DFT results

formula; symmetry; functional; remark; alloy formation enthalpy from the Amm2 parent compounds CdV2O6 and CdNb2O6 [meV/atom]
VNbCdO6; Amm2; DFT-PBEsol; doubtful: the cell and its end members may not have kept one structure; -0.877